1. regular Si-N bond near the interface of nitrided SiO2 on the polar faces of 4H-SiC, 1.2 Å into the 4H-SiC from interface 2, the C face, (000-1), of 4H-SiC against nitrided SiO2, total charge 0, reaction: among the atoms of Si-N + H2O, a step that breaks O-H and forms N-H and Si-O: HSE06 (remark: one path at one site in one model; a more direct path may be much lower; not checked against measurements) ETS relative to neutral site + H2O(g) 1.61 eV
2. copper substituting for nickel at the Σ5 (210)[001] symmetric tilt grain boundary in fluorite NiSi2, 1.30 nm² per solute atom: r²SCAN (remark: not checked against measurements; the fracture surfaces are metastable; the cut leaves faces that lie above the crystal's plain ones) effect of solute on work of separation, per solute atom, Rice-Wang (positive = cohesion-enhancing, negative = embrittling), ground-state solute site on either fracture surface -0.58 eV, change in ideal work of separation per area, solute in its most stable free-surface site on either side -0.07 J m⁻², fracture-surface segregation energy, lowest over the sites of both surfaces, relative to substitutional solute in bulk NiSi2 (negative = attractive) -1.85 eV
3. clean W(110), ordered monolayer of the thiol C8H18S (R-SH → RS* + ½ H2, R = octyl), Γ = 3.54 molecules nm⁻², 1/cell: rev-vdW-DF2 average number of bonds between adsorbate and surface, Nb 3 per molecule
4. zinc-blende ZnSe (space group F-43m), vacancy of Zn, net spin 1 μB at charge +1 and 0 μB at charge 0: DD-r²SCAN (remark: the same atoms are lower as another defect) (1+/0) defect level above the top of the valence band 0.22 eV, (1+/0) defect level below the bottom of the conduction band 2.59 eV
5. non-crystalline Ga-Zn oxide of metal composition Ga:Zn = 1:1, Ga atom (bonded to 4 O; 3.82 Å from the defect) at interstitial H (charge +1; as a hydroxyl; nearest metals Ga at 2.4 Å, Ga at 2.4 Å, Zn at 2.5 Å, Zn at 2.6 Å and Zn at 2.9 Å): r²SCAN (remark: not checked against measurements; a learned potential made the glass; without the cell's charged background, about 0.2 eV higher per unit of positive charge; with the core hole its sign may differ) initial-state Ga 1s core-level binding energy shift relative to the Ga average in the defect-free film 0.60 eV, initial-state contribution to the Ga 1s binding energy shift, referenced to the same atom with no defect present 0.32 eV
6. Si, defect pair of gold at a substitutional site and a single vacancy, minimum-energy configuration at every charge state: DD-r²SCAN minimum eigenvalue of the elastic dipole tensor P(q = -1), electron chemical potential at the VBM (positive for a defect that expands the host) -32.0 eV, middle eigenvalue of the elastic dipole tensor, charge state -1, EF at the valence band maximum (positive for lattice expansion) -13.7 eV, elastic dipole tensor, max. principal value (q = -1, EF at VBM, > 0 for expansion) -13.7 eV
7. θ-Al2O3, defect pair of an oxygen monovacancy and interstitial hydrogen, charge 0, spin 1/2, on the O site with 3 Al at a mean 1.79 Å, about Cs symmetry, nucleus: O with 4 Al at 1.80 to 1.99 Å, 1.8 Å from the atom with the most spin, mean of 2 alike: r²SCAN on HSE06 geometries (remark: this charge is never the stable one) ¹⁷O quadrupolar coupling constant CQ -0.76 MHz, net spin within the atom's Voronoi cell 0.041 electrons
8. a-InGaZnO4 with OH coverage of 6.9 nm⁻², C atom (bonded to 3 H and C) of intact adsorbed Pt(MeCp)Me3, areal coverage of 0.86 per square nanometer: HSE06 ΔSCF on r²SCAN+rVV10 geometries (remark: its lab check passed, but had no case like this; one small patch, and a learned potential made the glass; the surface is metastable, as it has a lower form; partly dissociated, with a bond stretched by over 18%; a bond of the surface opens) binding energy Eb of the carbon 1s level with respect to the vacuum level of the surface without adsorbates (calibrated to one measured line) 289.76 eV
9. cubic Au (space group Fm-3m), interstitial N at the coherent twin boundary on (111): r²SCAN (VASP) net atomic charge of N from Bader analysis, lowest-energy site in the fault -0.7 e, distance from N to its nearest Au neighbour at the most energetically favourable site in the fault 2.075 angstrom, Bader charge on N in the bulk-like region far from the fault -0.7 e, smallest nitrogen–gold separation well away from the fault 2.072 angstrom, relaxation volume at a bulk-like site far from the fault plane 13.8 Å3
10. reaction WO2Cl2(g) + 5 SiH3N(CH3)2(g) → WSi2(s) + 5 CH3NCH2(g) + SiCl2(g) + 2 SiO(g) + 10 H2(g): CCSD(T) with measured sublimation enthalpies and rev-vdW-DF2's formation energy of the solid heat of reaction at 298 K (ΔH) 8.22 eV
11. second transition state in the aqueous oxidation of the Si-Si bond of SiHF2-SiH3 (a cluster model of silicon) by H2O2 with NH3, 3 further explicit waters, etchant at 1 mol/L, its parts already together, multistep oxidation; at this point: Si-O forms, Si-Si breaks, O-O breaks and H transfer: B3LYP-D4/C-PCM r(Si–Si_leaving) 2.467 angstrom, unsigned wavenumber of the imaginary mode 404 1/cm
12. GaN, defect pair of calcium substituting for gallium and interstitial fluorine, charge -1, C1 symmetry, local vibrational mode: the 7th highest of 9, in a phonon gap: r²SCAN mode kinetic energy fraction on the defect F 0.64, squared amplitude of the normalised mass-weighted eigenvector on one N atom at a distance of 2.36 Å from the defect F 0.11, fractional contribution to the mode kinetic energy from a Ca neighbour 2.18 Å away from the F of the defect 0.07, polar angle θ of the displacement relative to c (defect F) 58 °
13. surface decomposition of CH3CCH* to CH2CCH* + H* on the Al termination of NiAl(100): RPBE//rev-vdW-DF2 (remark: not checked against measurements) reaction energy with each species adsorbed separately -0.11 eV
14. the reaction Ti(N(CH3)2)2Cl2* → Ti(N(CH3)2)Cl2* + N(CH3)2* on Si-terminated C54-TiSi2(111) precovered with 3.7 N(CH3)2 per nm², 1.36 nm² cell: harmonic transition-state theory on rev-vdW-DF2 (remark: this method missed its lab check on clean surfaces' barriers; the barrier may be too high, as the path starts above the reactants' lowest state; the layer rearranges into a higher form than its reference, and a lower one may exist; may be too fast, as any rise to the separated fragments isn't counted) lg(k_fwd/s⁻¹) at 200 °C -17.6, lg(k_fwd/s⁻¹) at 300 °C -12.9, lg(k_fwd/s⁻¹) at 400 °C -9.6, decadic logarithm of the reactive sticking coefficient at 300 °C in the absence of blocking by the layer -26.6
15. glassy HfOF2, reaction Hf(C2H5)3* + F* + C2H6(g) → Hf(C2H5)4* + HF(g) at a top Hf atom (originally bonded to 6 F), 1.39 nm^2 surface supercell: RPBE//r²SCAN+rVV10 (remark: not checked against measurements; one site of one small amorphous model) reaction energy for uptake of the ligand 3.86 eV
16. gaseous SbCl2(OtBu), name: (tert-butoxo)dichloroantimony: binary-encounter-Bethe (BEB) theory on G0W0 levels//ωB97X-D3(BJ) (remark: not checked against measurements) E(σ_max) for electron-impact ionization 71 eV
17. non-crystalline Ga-Zn oxide of metal composition Ga:Zn = 5:1, O atom (bonded to 1 Ga and 2 Zn at 1.86 to 1.93 Å), undefected host, quenched structure no. 4: r²SCAN with semicore states (remark: such values missed their lab check; a learned potential made the glass) ¹⁷O quadrupole coupling C_Q (eQV_zz/h) 5.34 MHz
18. the reaction Al(N(CH3)2)F* → Al(N(CH3)2)* + F* on Al/Ru-terminated RuAl(110): harmonic transition-state theory on RPBE//rev-vdW-DF2 lg(k_fwd/s⁻¹) at 200 °C 6.6, lg(k_fwd/s⁻¹) at 300 °C 7.9, lg(k_fwd/s⁻¹) at 400 °C 8.8, log10 kb (s⁻¹ per site, unit coverages) at 300 °C 12.8
19. clean Ru(0001), band of the C-H stretch of CH bonded to two C and Co (5 modes per cell) at the reacting site after the step CoCp(CO)2 → Co(C5H5)(CO)* + CO*, supercell cross-section 1.0 nm²: r²SCAN+rVV10 (remark: the product may have lower forms) mean internuclear distance r of the bonds taking part in the stretch 1.081 angstrom, Cartesian spring constant between the bonded atoms along the internuclear axis 33.9 eV/Å²
20. surface reaction SiH4* → SiH3* + H* on silicon-terminated tetragonal MoSi2(112) precovered with 4.0 PF3/nm², cell cross-section 1.24 nm^2: harmonic transition-state theory on r²SCAN+rVV10//rev-vdW-DF2 (remark: the same calculation in rev-vdW-DF2 missed its lab check on clean surfaces' barriers; the layer has a lower arrangement that the search missed; the surface itself rearranges; counts from the reactant's rearranged layer; the top may be too high, as its layer is in a higher form than the reactant's; the search may have missed a lower arrangement of the layer) decadic logarithm of the reactive sticking coefficient at 300 °C in the absence of blocking by the layer -5.7
21. alpha-quartz GeO2, interstitial lanthanum diffusion, path: the lowest for long-range travel along one line, charge +3: HSE06 (remark: a rival form or path lies close; depends on the cell's size; not checked against measurements) volume of migration, defined as +∂Em/∂p -1.5 Å3, strain derivative of the migration barrier for biaxial strain in the (001) plane (tensile positive) -18 meV/%, lowest (signed) strain coefficient of the migration energy among orientations, under uniaxial tension along [100] -97 meV/%, upper limit over orientations of the slope of hopping barrier versus tensile strain, uniaxial loading along [100] 39 meV/%
22. amorphous InGaZnO_x (In/Ga/Zn molar ratio 3/2/1), Ga atom (bonded to 5 O; 3.42 Å from the defect) at interstitial H (charge -1; as H on metal; nearest metals In at 1.8 Å, Ga at 2.5 Å, Zn at 2.7 Å, In at 3.0 Å and Ga at 3.1 Å): r²SCAN (remark: not checked against measurements; a learned potential made the glass; usually not the lowest form at this charge; without the cell's charged background, about 0.2 eV higher per unit of positive charge; with the core hole its sign may differ) initial-state Ga 1s core-level binding energy shift relative to the Ga average in the defect-free film -0.20 eV, initial-state contribution to the Ga 1s binding energy shift, referenced to the same atom with no defect present -0.39 eV
23. adsorbed SiH4 reacting with adsorbed I to give adsorbed SiH3 plus adsorbed HI on the Si-terminated (10-12) surface of TaSi2 precovered with 6.5 I per nm², cell cross-section 1.53 nm^2: optB88-vdW//rev-vdW-DF2 (remark: the same calculation in rev-vdW-DF2 missed its lab check on clean surfaces' barriers; the barrier may be far too high, as the path may not begin at the reactant's lowest pose; the surface itself rearranges; the search may have missed a lower arrangement of the layer; it binds differently on the clean surface) change in transition-state energy from the clean surface, with both energies relative to the gas 1.91 eV
24. hydroxylated (-111) face of monoclinic-phase HfO2 bearing 2.3 terminal and 2.3 bridging OH groups per square nanometer, surface Hf atom (bonded to 6 O, and to N of the adsorbate; 1.5 Å below the adsorbate-free surface's top heavy atom) beside intact adsorbed HNEt2, areal coverage of 0.76 per square nanometer: r²SCAN+rVV10 shortest Hf–O bond length 2.07 angstrom, maximum Hf–O bond length 2.22 angstrom, length of the Hf-N bond to the adsorbed species 2.44 angstrom